Simulation summary

Q: What does DFT (r2SCAN) give for the CsCl-type NiAl(110) / 6 atomic planes of Ta-terminated anti-CdI2-type Ta2N(0001) / CsCl-type NiAl(110) junction (layers named in order from the bottom, domain matching 8:11:8 in surface cells, strain within 3.2%, close-packed rows offset in azimuth by 8° then 8° relative to the preceding layer) (remark: an idealized interface)?
A: The interlayer distance between Ta2N and the upper NiAl is 2.29 Å, the d_min(N-Al) between the Ta2N and the top NiAl is 3.62 Å, the d_min(N-Ni) between the Ta2N and the top NiAl is 3.44 Å, the d_min(Ta-Al) between the Ta2N and the top NiAl is 2.63 Å and the d_min(Ta-Ni) between the Ta2N and the top NiAl is 2.50 Å.

Q: What does DFT (r2SCAN) give for a Zn atom (bonded to 5 O at 1.94 to 2.30 Å) in a-InGaZnO (In:Ga:Zn = 10:1:1) (pristine, quenched model 3) (remark: such values missed their lab check; a learned potential made the glass)?
A: The ⁶⁷Zn NQCC (C_Q) is 17.3 MHz and the asymmetry parameter of the nuclear quadrupole interaction is 0.60.

Q: What does TASK on r2SCAN geometries give for Si3Ge (P-4m2) with C on 6.25% of the Ge sites (7.5×10²⁰ cm⁻³) (ordered alloy, periodic array of neutral dopants, at the undoped r2SCAN lattice, no spin-orbit coupling) (remark: not checked against measurements)?
A: The number of free charge carriers in the host bands per impurity atom is 0.00.

Q: What does DFT (r2SCAN) give for chlorine on a tellurium site at a coherent twin boundary (CTB) on (111) in cubic zinc telluride (ZnTe) [F-43m] (rotational twin, charge state +1) (remark: not checked against measurements)?
A: The dopant segregation energy at the site closest to the fault plane, taken from the side of the polar fault with the lower dopant energy, negative values meaning segregation is favored is -0.013 eV.